{"formula": "Th2PaPuSe4", "sg": "P2/m", "xc": "r²SCAN+rVV10", "energy of formation [eV/atom]": -1.68}
{"formula": "IrZn15", "sg": "P-6m2", "xc": "DFT-r2SCAN", "energy of formation [eV/atom]": -0.08}
{"formula": "MoGa5", "sg": "P6322", "xc": "DFT-r2SCAN", "energy of formation [eV/atom]": -0.04}
{"formula": "MgZrAu4", "sg": "C2/m", "xc": "DFT-r2SCAN", "energy of formation [eV/atom]": -0.59}
{"formula": "LiPuO3", "sg": "Pnma", "xc": "r²SCAN+U", "energy of formation [eV/atom]": -2.75}
{"formula": "K3BiTa2O9", "sg": "P-3m1", "xc": "DFT-r2SCAN", "energy of formation [eV/atom]": -2.36}
{"formula": "Y2ScMg6", "sg": "P6/mmm", "xc": "DFT-r2SCAN", "energy of formation [eV/atom]": -0.05}
{"formula": "Cs8Sb2Po", "sg": "Immm", "xc": "r²SCAN+rVV10", "energy of formation [eV/atom]": -0.73}